Computed values

According to EAM (force field), orthorhombic Ag$_{3}$Ni$_{4}$Co [Cmmm] has an average volume per atom of 14 Å³/atom.

At the DFT-PBEsol level, orthorhombic CaBaGe [Pnma] shows an average volume per atom of 32 Å³/atom.

At the DFT-r2SCAN level, CsAsH2 [Cm] shows an average volume per atom of 27 Å³/atom.

According to WC, monoclinic BeCd$_{4}$MgS$_{3}$Te$_{3}$ [Cm] has an average volume per atom of 27 Å³/atom.

At the DFT-r2SCAN level, Y3PtPd2In3 [P-62m] shows an average volume per atom of 22 Å³/atom.

At the DFT-PBEsol level, monoclinic In$_{2}$Ag$_{3}$Au$_{2}$ [C2/m] shows an average volume per atom of 18 Å³/atom.

At the DFT-PBEsol level, monoclinic WCa$_{2}$O$_{5}$ [C2] shows an average volume per atom of 15 Å³/atom.

At the PET-OMat-S (machine-learned potential) level, monoclinic Ag$_{2}$Y$_{3}$Si$_{4}$ [C2/m] shows an average volume per atom of 20 Å³/atom.

According to MACE-MPA-0 (machine-learned potential), orthorhombic Nb$_{2}$TiHfGe$_{2}$ [Fmm2] has an average volume per atom of 18 Å³/atom.

At the PET-OMAD-S (machine-learned potential) level, Be2Mg4Te3Se2S [Cm] shows an average volume per atom of 25 Å³/atom.

According to PET-MAD-S 1.6 (machine-learned potential), LiCuAl2Se4 [I-42m] has an average volume per atom of 22 Å³/atom.

At the DFT-PBEsol level, orthorhombic GaZn$_{2}$AgSe$_{4}$ [Fmm2] shows an average volume per atom of 23 Å³/atom.

At the DFT-PBEsol level, tetragonal Zr$_{4}$Si$_{4}$Te$_{2}$SeS [I4mm] shows an average volume per atom of 19 Å³/atom.

According to PET-OMat-S (machine-learned potential), orthorhombic V$_{3}$Ti [Cmcm] has an average volume per atom of 14 Å³/atom.

At the DFT-r2SCAN level, NaLiZnSe₂ [C2/m] shows an average volume per atom of 22 Å³/atom.

At the r2SCAN+D3(BJ)-ATM level, V5Al [Cmmm] shows an average volume per atom of 13 Å³/atom.